C13H20BrNO4 in P-1 by r2SCAN+SOC → r2SCAN gap with SOC 3.66 eV
C12H13ClO4 in P-1 by r2SCAN+SOC → r2SCAN gap with SOC 3.04 eV
NaH2AsO4·H2O in P21/m by r2SCAN+SOC → r2SCAN gap with SOC 4.85 eV
Cs4Al2S5 in P-1 by r2SCAN+SOC → r2SCAN gap with SOC 3.65 eV
K4Na2SbAs in P-6m2 by r2SCAN+SOC → r2SCAN gap with SOC 0.57 eV
C14H16N2S in P-1 by r2SCAN+SOC → r2SCAN gap with SOC 3.24 eV
AlNbO4 in P2/c by r2SCAN+SOC → r2SCAN gap with SOC 3.70 eV
RbAuH2F8 in C2/m by r2SCAN+SOC → r2SCAN gap with SOC 2.70 eV